We ran scalar-relativistic PBE0 on a pair of neutral Lu and Ta atoms in vacuum (lowest state found, E(AB) − E(A) − E(B)) (remark: not checked against measurements; lacks spin-orbit coupling, which matters here) and found that its interaction energy (1.8 Å apart) is 4.167 eV, its interaction energy (2 Å apart) is 0.465 eV and its interaction energy (2.2 Å apart) is -0.851 eV.
When a pair of neutral Os and Hg atoms in vacuum (lowest state found, E(AB) − E(A) − E(B)) is calculated with scalar-relativistic PBE0 (remark: not checked against measurements), the interaction energy (0.45 Å apart) is 7967.3 eV, the interaction energy (0.5 Å apart) is 5534.8 eV, the interaction energy (0.6 Å apart) is 2850.9 eV, the interaction energy (0.7 Å apart) is 1585.4 eV, the interaction energy (0.8 Å apart) is 920.2 eV and the interaction energy (0.9 Å apart) is 551.4 eV.
When an isolated pair of neutral Tc and Re atoms (lowest electronic state found, relative to the separate atoms) is calculated with scalar-relativistic r2SCAN (remark: not checked against measurements; r2SCAN's free Tc atom has a configuration that isn't the lowest in CCSD(T); lacks spin-orbit coupling, which matters here), the interaction energy (1.1 Å apart) is 132.0 eV, the interaction energy (1.2 Å apart) is 77.77 eV, the interaction energy (1.3 Å apart) is 44.30 eV, the interaction energy (1.4 Å apart) is 23.86 eV, the interaction energy (1.5 Å apart) is 11.56 eV and the interaction energy (1.6 Å apart) is 4.338 eV.
When an isolated pair of neutral Re and Ir atoms (lowest electronic state found, relative to the separate atoms) is calculated with scalar-relativistic ωB97M-V (remark: not checked against measurements; lacks spin-orbit coupling, which matters here), the interaction energy (1.8 Å apart) is 1.315 eV and the interaction energy (2 Å apart) is -1.474 eV.